First-principles data

Q: What does r2SCAN+D3(BJ) give for S2Se3TeV3 (space group Cm, No. 8)?
A: The theoretical density is 5.286 g/cc, the average nearest-neighbor distance ⟨d_NN⟩ is 2.434 Å, the unit-cell parameter a is 17.20 Å, the cell length b is 3.318 Å, the cell length c is 6.668 Å and the conventional-cell β is 106.3 °.

Q: What does MACE-MPA-0 (machine-learned potential) give for Ag2CaS3SeSi (space group P1, No. 1) (remark: doubtful: it relaxed to a cell whose proportions differ from the given one's by over 8%)?
A: The E_f is -0.78 eV per atom.

Q: What does DFT (r2SCAN) give for Ag6Ca3In2Sr (space group R3m, No. 160)?
A: The average volume per atom is 23.5 Å^3/atom.

Task: estimate the DFT (PBEsol) result for Hg2Zn2Se3Te (space group P-4m2).
Answer: computed band gap E_g 0.00 eV